* ordered CuTe0.2S0.8 (R3m, No. 160): r2SCAN+rVV10 ΔE_f -0.23 eV/atom
* Ti4Si (Pbcm): r²SCAN ΔE_f -0.30 eV/atom
* YThFe4B4 (P4/mmm): r²SCAN ΔE_f -0.31 eV/atom
* La2Dy2Mg2InAl (P-4m2, No. 115): r²SCAN ΔE_f -0.35 eV/atom